{"compound": "C-type Y2O3", "system": "aluminum on the yttrium site next to zirconium on the yttrium site, net charge -1, at the Y lattice position having 6 O atoms 2.25 to 2.33 Å away", "method": "r²SCAN", "remark": "such values missed their lab check", "O 1s E_B(defective) − E_B(pristine) in the initial-state picture for an atom 1.1 Å from the defect centre [eV]": 0.20, "O 1s E_B(defective) − E_B(pristine) in the initial-state picture for an atom 2.0 Å from the defect centre [eV]": -0.19, "O 1s E_B(defective) − E_B(pristine) in the initial-state picture for an atom 2.4 Å from the defect centre [eV]": -0.08, "O 1s E_B(defective) − E_B(pristine) in the initial-state picture for an atom 2.8 Å from the defect centre [eV]": -0.05, "O 1s E_B(defective) − E_B(pristine) in the initial-state picture for an atom 3.1 Å from the defect centre [eV]": -0.98, "O 1s E_B(defective) − E_B(pristine) in the initial-state picture for an atom 3.2 Å from the defect centre [eV]": 0.17}
{"compound": "monoclinic HfO2", "system": "strontium on the hafnium site next to interstitial lithium, charge state -1", "method": "r²SCAN", "remark": "such values missed their lab check", "O 1s E_B(defective) − E_B(pristine) in the initial-state picture for an atom 3.3 Å from the defect centre [eV]": -0.87, "O 1s E_B(defective) − E_B(pristine) in the initial-state picture for an atom 3.4 Å from the defect centre [eV]": -0.04, "O 1s E_B(defective) − E_B(pristine) in the initial-state picture for an atom 3.6 Å from the defect centre [eV]": -0.63, "O 1s E_B(defective) − E_B(pristine) in the initial-state picture for an atom 3.7 Å from the defect centre [eV]": 0.03, "O 1s E_B(defective) − E_B(pristine) in the initial-state picture for an atom 4.3 Å from the defect centre [eV]": -0.78, "O 1s E_B(defective) − E_B(pristine) in the initial-state picture for an atom 6.5 Å from the defect centre [eV]": -0.50}
{"compound": "ordered Hf0.5Zr0.5O2", "space_group": "Pc, no. 7", "system": "lanthanum on the hafnium site next to tantalum on the hafnium site, polar orthorhombic phase, alternating Hf/Zr (001) layers, charge state -2", "method": "r²SCAN", "remark": "such values missed their lab check; the ground state's spin is unsure", "initial-state O 1s core-level binding energy shift relative to the pristine crystal for an atom 3.0 Å from the defect center (higher value of 2 inequivalent site types at that distance) [eV]": 0.01, "O 1s E_B(defective) − E_B(pristine) in the initial-state picture for an atom 3.1 Å from the defect centre [eV]": -0.11, "O 1s E_B(defective) − E_B(pristine) in the initial-state picture for an atom 3.3 Å from the defect centre [eV]": -0.44, "initial-state O 1s ΔBE referenced to the defect-free host (1 atom, distance to defect center 3.7 Å, algebraic minimum over 2 nonequivalent sites at that distance) [eV]": -0.45, "initial-state O 1s core-level binding energy shift relative to the pristine crystal for an atom 3.7 Å from the defect center (higher value of 2 inequivalent site types at that distance) [eV]": -0.24, "initial-state O 1s ΔBE referenced to the defect-free host (1 atom, distance to defect center 4.0 Å, algebraic minimum over 2 nonequivalent sites at that distance) [eV]": -0.54}